{"formula": "clean Si(001)-(2×1) with the top three layers replaced by Ge", "case": "reaction SiH2Cl2(g) → SiHCl2* + H* (dissociative adsorption) at the two atoms of one dimer (bare Ge and bare Ge), 2.36 nm² simulation cell", "xc": "rev-vdW-DF2//r²SCAN+rVV10", "remark": "r2SCAN+rVV10 missed its lab check on barriers", "transition-state energy relative to the adsorbed state [eV]": 0.70, "saddle-point energy relative to the separated reactants [eV]": 0.33, "reverse activation barrier Ea(rev) [eV]": 1.64, "overall kinetic barrier (largest cumulative energy climb between any state and a later one) [eV]": 0.70}